Simulation summary

Formula, Symmetry, Case, Method, avg. distance from Te to its 6 NNs [Å], avg. distance from Se to its 6 NNs [Å]
Pb2Sn2S2TeSe, "Pm, no. 6", "m/n superlattice, m = 1, n = 1", GGA-PBEsol, 3.115, 3.052